Calculated properties

Task: estimate the PBEsol result for a (100) slab of orthorhombic NTiZr (Pmn21, orthorhombic) (7.9 Å thick layer).
Answer: density of states within about 0.2 eV of the Fermi level 0.904 states/eV per atom

Q: What does HSE06 give for a (101) slab of tetragonal Pt4V (I4/m, tetragonal) (9.8 Å thick layer) (remark: doubtful: it includes the strain energy of another functional's geometry)?
A: The surface energy is 2.37 J/m².